Simulation summary

1. Sr2Mo3WS12 [C2]: r2SCAN ΔH_f -0.96 eV per atom
2. Fe2Co3Ni2, (100) film, about 8 Å thick (on the ordered crystal's own axes), with Mn for the outermost Fe: PBEsol DOS within ~0.2 eV of E_F 1.169 states/eV per atom, degree of spin polarisation around E_F -68.61 %, largest on-site spin moment 3.776 μB
3. CrTi2ZrN4 [R3m, No. 160], (11-20) slab, 6.1 Å thin film: HISS (remark: doubtful: this k-mesh is coarse for a metal) workfunction 3.04 eV
4. Sc4RhPd2In [R-3m, No. 166], Zn_Pd, 1 out of 8: MACE-MPA-0 (machine-learned potential) substitution energy E_sub 0.97 eV
5. Gd2O3 [Ia-3], Er substituting for Gd (site 2 of 2), 1 in 16: HSE06 calculated E_gap (HOMO-LUMO) 5.109 eV, net spin magnetisation per cell 108 μB, largest on-site spin moment 6.844 μB
6. MgHfRh4Zn2 [P4/mmm], neutral Mg vacancy, 32-atom cell, from the pure elements: r2SCAN (remark: doubtful: it includes the strain energy of another functional's geometry) E_f 3.12 eV
7. Sr4Pt2Au [R-3m], (10-11) surface, 8.8 Å film: r2SCAN+rVV10 (remark: doubtful: it includes the strain energy of another functional's geometry) surface energy γ 0.67 J/m²
8. YMnSiN, (100) film, thickness: approx. 7 Å, indexing: ordered cell: LDA DOS within ~0.2 eV of E_F 0.520 states/eV per atom, degree of spin polarisation around E_F -12.38 %, largest on-site spin moment 2.951 μB
9. BaMgBiH [P3m1, No. 156], v_Bi (q = 0), 32-atom host supercell, chemical potentials taken from the elemental phases: r2SCAN E_f 3.24 eV
10. silver aluminum selenide (AgAlSe2) [P4_2/m, No. 84], (1 0 1) slab, 17.2 Å thin film: LAK CBM depth below vacuum 3.20 eV
11. Ag2CdSiTe4 [I-42m, No. 121], (1 0 0) slab, 6.3 Å thin film: HSE06 calculated direct gap E_g,dir 2.264 eV
12. pyrochlore-type indium disilicate, Cr_Si, 1 out of 8: r2SCAN (remark: doubtful) calculated largest E_g near the Fermi energy 1.227 eV, calculated E_gap (HOMO-LUMO) 0.539 eV
13. Ti2NbSn [P4_2/mmc, No. 131], Zr_Nb, 1 out of 8: r2SCAN substitution energy E_sub -0.14 eV
14. MgMn2P2O8F2 [P-1], neutral Mn vacancy (site 1 of 2), 30-atom cell: PBEsol+DMFT largest long-lived d-shell local moment in the paramagnetic state 2.977 μB, max. instantaneous d moment 3.141 μB
15. NaTbSe2 [R-3m, No. 166]: r2SCAN net magnetization 1.50 Bohr magnetons per atom
16. Ce2Ni2Sn [Immm, No. 71], (0 1 0) slab, 8.6 Å thin film: PBEsol net magnetization 0.17 Bohr magnetons per atom
17. KCu2BiCl6 [P-1, No. 2], Ar_i (q = 0), 30-atom host supercell, chemical potentials taken from the elemental phases: r2SCAN E_f 0.55 eV
18. LaRu2Ge2 [I4/mmm, No. 139], (1 0 0) slab, 6.4 Å thin film: HSE12s workfunction 4.10 eV
19. Zr4PtCu [P4/mmm, No. 123], v_Zr (q = 0) (14-fold site), 24-atom host supercell, chemical potentials taken from the elemental phases: SevenNet-0 (machine-learned potential) E_f 2.34 eV
20. Sc3Te4 [Pbam, No. 55], I_Te (4-fold site), 1 out of 16: OFR2 (remark: doubtful: it includes the strain energy of another functional's geometry) substitution energy E_sub 0.16 eV
21. Sr3FeCu2O9 [P-3, No. 147], v_Sr (q = 0) (site 2 of 2), 45-site supercell: r2SCAN mean outward NN displacement Δr around the defect 0.100 angstrom, largest displacement magnitude among host-lattice atoms 0.136 angstrom
22. Ba4Ag2Ga [R-3m, No. 166]: HSEsol DOS within ~0.4 eV of E_F 0.651 states/eV per atom
23. NaInSeTe [Cc, No. 9], v_Se (q = 0), 32-atom host supercell, chemical potentials taken from the elemental phases: PBEsol E_f 1.57 eV
24. LiNbO3-type magnesium titanate [R3c, No. 161], Ge_Mg, 1 out of 8: HSE06 substitution energy E_sub 5.19 eV